DFT results

regular silicon–oxygen bond near the interface of nitrided SiO₂ on silicon(001), 0.9 Å into the amorphous SiO2 from interface 1, total charge 0, reaction: among the atoms of Si-O + H2O, a step that breaks O-H and forms Si-O and O-H; r²SCAN (remark: one path at one site in one model; a more direct path may be much lower; a higher saddle may be missing; not checked against measurements); energy of the transition state relative to the neutral site alone and H2O in the gas: 1.87 eV